crystal, case, functional, remark, ¹⁷O C_Q [MHz]
"a-InGaZnO₄ (low density, 4.75 g/cc)", "O atom (bonded to 2 In and 1 Zn; 3.95 Å from the defect) at interstitial H (charge -1; as a hydroxyl; nearest metals Ga at 2.4 Å, Zn at 2.7 Å, In at 2.7 Å, In at 2.9 Å and Ga at 2.9 Å)", HSE06 on r²SCAN geometries, "such values missed their lab check; a learned potential made the glass; it may ionize in a larger cell; metals trap two of the electrons, and in HSE06 such forms are almost never as stable as charge +1", 4.86